Computed values

[rev-vdW-DF2] the reaction SiC* → C* + Si* on Si-terminated NiSi2(111) (remark: the surface itself rearranges): C-Si distance in the transition state (breaking bond) = 2.56 Å, magnitude of the transition state's imaginary frequency (rigid slab) = 128 cm-1, net Bader charge on the adsorbate in the transition state = -1.63 e, zero-point correction to the forward barrier = -0.02 eV
[rev-vdW-DF2] the reaction Si(CH3)(OC(CH3)(CHC(CH3)(O)))* → SiOC(CH3)(CHC(CH3)(O))* + CH3* on Ni(111): C-Si distance in the transition state (breaking bond) = 2.62 Å, magnitude of the transition state's imaginary frequency (rigid slab) = 140 cm-1, net Bader charge on the adsorbate in the transition state = -0.08 e, zero-point correction to the forward barrier = -0.05 eV
[rev-vdW-DF2] SiI₂CH₃* dissociation to CH₃* + SiI₂* on Si-terminated TiSi₂ (C54) (111): C-Si distance in the transition state (breaking bond) = 2.30 Å, magnitude of the transition state's imaginary frequency (rigid slab) = 225 cm-1, net Bader charge on the adsorbate in the transition state = -0.61 e, zero-point correction to the forward barrier = -0.04 eV
[rev-vdW-DF2] the reaction SiBrCH3* → CH3* + SiBr* on Si-terminated tetragonal MoSi2(112) (remark: the surface itself rearranges): C-Si distance in the transition state (breaking bond) = 2.14 Å, magnitude of the transition state's imaginary frequency (rigid slab) = 147 cm-1, net Bader charge on the adsorbate in the transition state = -0.33 e, zero-point correction to the forward barrier = -0.05 eV